First-principles data

- rhombohedral antimony telluride, Ru at the Sb position: DD-RSH-CAM (remark: this method missed its lab check) most positive stable charge state 0.00 e, lowest charge state that is stable -1 e
- fluorite calcium fluoride, Al at the Ca position: hybrid DFT (HSE06) (remark: this method missed its lab check) most positive stable charge state 1 e, lowest charge state that is stable -1 e
- alpha-alumina, Rh at the Al position: hybrid DFT (HSE06) (remark: a further charge may be stable; the carriers may be the host's own; a charge may not be stable) most positive stable charge state 2 e
- hexagonal cadmium selenide, Si interstitial: DD-RSH-CAM (remark: a lower state may be missing; the guest may have taken a host atom's site; a further charge may be stable; this method missed its lab check) most positive stable charge state 4 e